First-principles data

| compound | symmetry | theory | remark | result | lab value |
|---|---|---|---|---|---|
| Na2InPb | Pmmm | r2SCAN+rVV10 | - | computed band gap 0.00 eV | - |
| NbAs$_{2}$S$_{2}$ | R-3m, rhombohedral | r2SCAN+D3 | - | net magnetic moment 0.00 μB per atom | - |
| lithium nickel ruthenium silicide Li$_{2}$NiRu$_{3}$Si$_{2}$ | R-3m, rhombohedral | r²SCAN | the magnetic order is undecided | net magnetic moment 0.12 μB per atom | - |
| sodium palladium arsenide Na$_{2}$PdAs | Cmcm, orthorhombic | r2SCAN+rVV10 | - | net magnetic moment 0.00 μB per atom | - |
| CaCN2 | R-3m | HSE06 | - | computed band gap 4.77 eV | - |
| Ca-Au compound Ca$_{3}$Au | Pnma, orthorhombic | r²SCAN | - | formation energy -0.50 eV per atom | - |
| YP$_{2}$O$_{6}$F | C2, monoclinic | LDA | - | formation energy -3.01 eV per atom | - |
| sodium barium technetium hydride NaBa$_{2}$TcH$_{6}$ | P-3m1, trigonal | PBEsol | - | density 4.35 g/cm³ | - |
| bismuth scandium oxide BiScO$_{4}$ | I4$_{1}$md, tetragonal | r²SCAN | - | density 6.79 g/cm³; energy above competing phases 40 meV/atom; cohesive energy 5.07 eV/atom | - |
| KSO$_{2}$Cl | P2$_{1}$, monoclinic | at 0 K, r2SCAN | - | largest clamped Pockels coefficient r 9.01 pm/V; largest clamped n³r over the permittivity along the field 4.65 pm/V; clamped n³r in the best direction 33.6 pm/V | - |
| molybdenum gallium boride Mo$_{2}$Ga$_{3}$B$_{2}$ | Cmmm, orthorhombic | r²SCAN | - | density 8.26 g/cm³; energy above competing phases 177 meV/atom; cohesive energy 4.73 eV/atom; states at Fermi level 0.39 per eV per atom | - |
| ilmenite-type sodium niobate | - | r²SCAN | without LO-TO splitting | highest zone-center phonon frequency 795 cm⁻¹ | - |
| cesium palladium selenide Cs$_{2}$PdSe$_{2}$ | Immm, orthorhombic | r2SCAN+rVV10 | - | volume 31.7 Å³ per atom | - |
| calcium titanate (CaTiO$_{3}$) | P4/mbm, tetragonal | r²SCAN | - | electronic permittivity by r2SCAN 5.65 | CaTiO3 (Pnma): electronic permittivity = 6 (square of refractive index) |
| lithium zinc molybdenum nitride Li$_{2}$ZnMo$_{2}$N$_{4}$ | P3m1, trigonal | HSE06 | - | computed least direct gap 0.98 eV | - |
| Lu-Sc-Pt-Au compound LuScPtAu | F-43m, cubic | r²SCAN | - | formation energy -1.08 eV per atom | - |